First-principles data

## adsorbed Ru(CH2CHCHCH2)(CO)3 on Ru(0001)
optB88-vdW//rev-vdW-DF2 results
remark: the same calculation in rev-vdW-DF2 missed its lab check on binding energies
G_ads (harmonic), 10 Pa, 200 °C: -2.58 eV
G_ads (harmonic), 10 Pa, 300 °C: -2.26 eV
G_ads (harmonic), 10 Pa, 400 °C: -1.95 eV

## adsorbed MoOF2 on Mo(110)
rev-vdW-DF2 results
remark: this method missed its lab check on binding energies; some starts fell apart, so it may be short-lived
G_ads (harmonic), 10 Pa, 200 °C: -3.01 eV
G_ads (harmonic), 10 Pa, 300 °C: -2.73 eV
G_ads (harmonic), 10 Pa, 400 °C: -2.44 eV

## MoOI3 adsorbed on the Si-terminated (10-11) surface of hexagonal MoSi2
RPBE//rev-vdW-DF2 results
remark: the same calculation in rev-vdW-DF2 missed its lab check on binding energies; the surface itself rearranges
G_ads (harmonic), 10 Pa, 200 °C: -0.06 eV
G_ads (harmonic), 10 Pa, 300 °C: 0.26 eV
G_ads (harmonic), 10 Pa, 400 °C: 0.57 eV